Simulation summary

DFT-HSE06 predicts that orthorhombic Fr2Mn2BrCl5 in Amm2 (remark: not the ground state) has a longest Br–neighbour distance in the first coordination sphere of 2.719 Å.
DFT-HSE06 gives cubic Sr2Si in Fm-3m (under biaxial strain of +1.6% in the (001) plane, other dimensions fixed) a theoretical VBM–CBM gap of 0.8 eV.